{"compound": "CrRhO3", "space_group": "R-3, no. 148", "method": "r²SCANh", "total magnetic moment per atom [μ_B/atom]": 0.00}
{"compound": "LiBaGa2AlN4", "space_group": "P42/m, no. 84", "method": "r²SCAN+rVV10", "total magnetic moment per atom [μ_B/atom]": 0.00}
{"compound": "Cs2BeAlTiO4(AsO4)", "space_group": "Pc, no. 7", "method": "HSE06", "V/N [Å3/atom]": 16.9}
{"compound": "Rb5CoSe4", "space_group": "Cmc21", "method": "r²SCAN+rVV10", "rigidity modulus [GPa]": 8, "tensile modulus [GPa]": 20}
{"compound": "Li6BiTaO8", "space_group": "P2, no. 3", "system": "neutral O vacancy (V_{O})", "method": "HSE06", "vacancy-induced change in total magnetic moment [μ_B]": 0.00}
{"compound": "LiCr4N5", "space_group": "C2/m, no. 12", "method": "r²SCAN", "D_calc [g/cm3]": 5.50, "energy above the lowest-energy combination of other phases [meV atom⁻¹]": 45, "cohesive energy Ec [eV/atom]": 4.71, "D(EF) [per eV per atom]": 0.09}
{"compound": "Na2Y2Hg3", "space_group": "P4/mmm, no. 123", "method": "r²SCAN+rVV10", "calculated band gap [eV]": 0.00}
{"compound": "Mg2RuSi2", "space_group": "C2/m", "method": "r²SCAN", "D_calc [g/cm3]": 4.08, "energy above the lowest-energy combination of other phases [meV atom⁻¹]": 30, "cohesive energy Ec [eV/atom]": 4.18, "D(EF) [per eV per atom]": 0.36}
{"compound": "orthorhombic perovskite NdCuO3", "method": "r²SCAN", "V/N [Å3/atom]": 11.3}
{"compound": "(0001) Mo3Ge2N2 surface", "space_group": "P-6m2, no. 187", "system": "sites: 1", "method": "the study of adsorption in the RPA (on RPBE's orbitals and r²SCAN's structures)", "CO adsorption energy (RPA) [eV]": 0.39}
{"compound": "SrBi2O6", "space_group": "P-31m", "method": "HSE06", "calculated smallest direct gap [eV]": 3.05, "D_calc [g/cm3]": 6.97}
{"compound": "La3Pd2Ga", "space_group": "Cmcm, no. 63", "method": "r²SCAN", "E_form [eV/atom]": -0.78}
{"compound": "D03-ordered Fe3Al", "experiment": "saturation moment per atom = 1.3 μB", "method": "r²SCAN", "total magnetic moment per atom [μ_B/atom]": 1.86}
{"compound": "BaB6O10", "space_group": "P213, no. 198", "method": "r²SCAN", "total magnetic moment per atom [μ_B/atom]": 0.00}
{"compound": "NaH", "space_group": "Fm-3m, no. 225", "method": "r²SCAN+rVV10", "electron effective mass m* [mₑ]": 0.48}
{"compound": "Ag2Al2Sn3GeS8", "space_group": "P21, no. 4", "system": "In incorporated on the Sn sublattice (In_{Sn})", "method": "the study of a defect (r²SCAN+rVV10, against HSE06's band edges)", "defect formation energy E_f (EF at midgap, most favorable chemical potentials) [eV]": 0.67}